compound, space group, theory, remark, ΔE vs. F-43m order [meV/atom]
CsRbNaScF6, P4/nmm, GGA-PBE, -, -2.145
lithium zinc nitride (LiZnN), "P-43m, no. 215", revPBE+D3(BJ), -, 87.61
MnCoS, "P42/mmc, no. 131", BLYP, doubtful: it includes the strain energy of another functional's geometry, 96.03
NbNiSi, "P4222, no. 93", r2SCAN meta-GGA, doubtful: it includes the strain energy of another functional's geometry, 329.2